## bare W(110), reaction C7H18NSi* → CH2* + C6H16NSi* at a full inhibitor layer of (diethylamino)trimethylsilane (bound by SiMe3(NEt2) → SiC7H18N* + ½ H2; 2.0 per nm²), 1.48 nm² cell
RPBE//r²SCAN+rVV10 results
remark: r2SCAN+rVV10 missed its lab check on layers' densities and losses
activation barrier: -0.24 eV

## bare TiN(100), reaction [C3H7O]* + MoCl5 → Cl* + [C3H7O]MoCl4 at a full inhibitor layer of isopropanol (bound by iPrOH → C3H7O* + ½ H2; 5.0 per nm²), 1.78 nm² cell
rev-vdW-DF2//r²SCAN+rVV10 results
remark: not checked against measurements; from a constrained structure, not a true saddle; the adsorbed precursor is ionized, so this holds only at about one per cell
activation barrier from the adsorbed state: 2.93 eV

## bare Cu(111), reaction Ir(MeCp)(chd) → Ir(MeCp)* + chd* (Ir(MeCp)(chd) = (1,3-cyclohexadiene)(methylcyclopentadienyl)iridium), 0.88 nm² cell
rev-vdW-DF2//r²SCAN+rVV10 results
remark: r2SCAN+rVV10 missed its lab check on barriers
activation barrier from the adsorbed state: 0.96 eV
saddle-point energy relative to the isolated reactants: 0.29 eV

## amorphous HfO2 film surface with an areal OH density of 6.7/nm², reaction C8H11O3Si* + H2O → C8H12O3Si + OH* at a full inhibitor layer of trimethoxy(phenyl)silane (bound by SiPh(OMe)3 + H* → SiC8H11O2* + CH4O; 2.5 per nm²), A = 1.19 nm² per cell
optB88-vdW//r²SCAN+rVV10 results
remark: r2SCAN+rVV10 missed its lab check on layers' densities and losses; a higher saddle may lie on the way; an unconfirmed saddle; one patch of a glass that a learned potential made
activation barrier from the adsorbed state: 1.05 eV
saddle-point energy relative to the isolated reactants: 0.40 eV

## Si0.5Ge0.5(100) with OH on each dimer's Si and H on its Ge, on alternate sides of the row, reaction Ge-H* + MoO2Cl2 → Ge-MoO2Cl* + HCl, A = 1.22 nm² per cell
optB88-vdW//r²SCAN+rVV10 results
remark: r2SCAN+rVV10 missed its lab check on barriers; a lower path may exist; a lower, reacted state exists; one random arrangement of the alloy
activation barrier from the adsorbed state: 1.12 eV

## amorphous MoO3 with 4.1 OH per nm² (a model of molybdenum's native oxide), carrying the product of O-H* + Ru(tmm)(CO)3 → O-Ru(CO)3(tmm·H)*, reaction Ru(CO)3(tmm·H)* + H2 → Ru(CO)2(tmm·H)(H2)* + CO, A = 1.46 nm² per cell
r²SCAN+rVV10 results
remark: not checked against measurements; one patch of a glass that a learned potential made; the ligand could probably leave far faster unaided
activation barrier from the adsorbed state: 1.64 eV
saddle-point energy relative to the isolated reactants: 1.40 eV

## bare (110) face of molybdenum, reaction C3H9Si* → CH3* + C2H6Si* at a full inhibitor layer of (diethylamino)trimethylsilane (bound by SiMe3(NEt2) → C4H10N* + SiC3H9*; 1.3 per nm²), A = 1.54 nm² per cell
r²SCAN+rVV10 results
remark: this method missed its lab check on layers' densities and losses
activation barrier: 0.46 eV

## product state of O-H* + Mo(PhEt)2 → O-Mo(PhEt)(PhEt·H)* on a-Al2O3 at 7.2 OH nm⁻², reaction Mo(PhEt)(PhEt·H)* + H2 → MoH(PhEt)* + PhEt·H2, A = 2.22 nm² per cell
optB88-vdW//r²SCAN+rVV10 results
remark: not checked against measurements; a lower path may exist; a spin crossing wasn't calculated; a structure isn't fully relaxed; an unconfirmed saddle; its electronic state is in doubt; one patch of a glass that a learned potential made; the saddle may be that of another motion; the slab has a lower form
activation barrier from the adsorbed state: 1.29 eV
saddle-point energy relative to the isolated reactants: 1.21 eV

## distorted cubic TaN(100), bare, reaction HfCp(OMe)3 → C8H13HfO3* + H* (by C-H scission, on the surface's metal atoms; HfCp(OMe)3 = (cyclopentadienyl)trimethoxohafnium), A = 1.54 nm² per cell
optB88-vdW//r²SCAN+rVV10 results
remark: r2SCAN+rVV10 missed its lab check on barriers; a structure isn't fully relaxed; its electronic state is in doubt; the ideal slab's distortion is peculiar to this cell
activation barrier from the adsorbed state: 1.45 eV
saddle-point energy relative to the isolated reactants: -2.73 eV

## clean WC(0001) (W-terminated), reaction Ru(dmbd)(CO)3 → C9H9O3Ru* + H* (by C-H scission; Ru(dmbd)(CO)3 = tricarbonyl(2,3-dimethylbutadiene)ruthenium), A = 0.88 nm² per cell
rev-vdW-DF2//r²SCAN+rVV10 results
remark: r2SCAN+rVV10 missed its lab check on barriers; a lower path may exist; crowded by its periodic images
activation barrier from the adsorbed state: 0.85 eV
saddle-point energy relative to the isolated reactants: -4.32 eV

## H-passivated Ge(100)-2×1 with each dimer atom bonded to one H, reaction Ge-H* + MoOCl4 → Ge-(MoOCl4·H)*, A = 1.28 nm² per cell
optB88-vdW//r²SCAN+rVV10 results
remark: r2SCAN+rVV10 missed its lab check on barriers; a higher saddle may lie on the way; an electron probably moves on adsorption
activation barrier from the adsorbed state: 1.02 eV

## amorphous Si3N4 slab terminated by F (4.3 per nm²) and NH (4.3 per nm²), reaction N-H* + Hf(OtBu)4 → N-Hf(OtBu)3* + tBuOH (Hf(OtBu)4 = tetrakis(tert-butoxo)hafnium), A = 1.16 nm² per cell
HSE06-D3(BJ)//r²SCAN+rVV10 results
remark: r2SCAN+rVV10 missed its lab check on barriers; crowded by its periodic images; its edge-sharing tetrahedra may be unusually reactive; one patch of a glass that a learned potential made; the slab has a lower form
activation barrier from the adsorbed state: 0.72 eV
saddle-point energy relative to the isolated reactants: -0.65 eV

## a-Ta2O5 with 4.7 OH nm⁻², bearing O-Ru(C5H5)* from O-H* + RuCp2 → O-Ru(C5H5)* + CpH, reaction Ru(C5H5)* + H2 → RuH(C5H5)* + H* (with that H on an atom that held the fragment), A = 1.27 nm² per cell
r²SCAN+rVV10 results
remark: not checked against measurements; a bond of the adsorbed molecule is much longer than in the gas; one patch of a glass that a learned potential made; the adsorbed and transition states count from slightly different forms of the surface; the slab has a lower form
activation barrier from the adsorbed state: 1.23 eV

## bare (110) face of NiAl, reaction Hf(NMe2)4 → Hf(NMe2)3* + NMe2* (Hf(NMe2)4 = tetrakis(dimethylamido)hafnium) at a full inhibitor layer of butanethiol (bound by BuSH → C4H9S* + ½ H2; 6.5 per nm²), A = 0.92 nm² per cell
optB88-vdW//r²SCAN+rVV10 results
remark: not checked against measurements; a surface atom is drawn up, over an unknown barrier; an inhibitor lifts off the surface, over an unknown barrier; an unconfirmed saddle; crowded by its periodic images; includes a rearrangement of the surface
activation barrier from the adsorbed state: 1.65 eV

## wurtzite CoO(0001) with 5.7 bridging OH per nm² (a model of cobalt's native oxide), carrying the product of O-H* + Mo(NtBu)2(NMe2)2 → O-Mo(NtBu)2(NMe2)* + HNMe2, reaction Mo(NtBu)2(NMe2)* + H2 → MoH(NtBu)(NHtBu)(NMe2)*, A = 1.40 nm² per cell
HSE06-D3(BJ)//r²SCAN+rVV10 results
remark: not checked against measurements; the reference surface relaxed to a lower form
activation barrier from the adsorbed state: 1.16 eV
saddle-point energy relative to the isolated reactants: 1.07 eV
ΔE, separated reactants → adsorbed products: -0.22 eV

## 2×1 reconstruction of Si(100) with one NH2 and one H coadsorbed on each dimer and NH2 at the same end of every dimer in a row, reaction Si-H* + MoOCl4 → Si-(MoOCl4·H)*, A = 1.18 nm² per cell
optB88-vdW//r²SCAN+rVV10 results
remark: r2SCAN+rVV10 missed its lab check on barriers; an electron probably moves on adsorption
activation barrier from the adsorbed state: 1.00 eV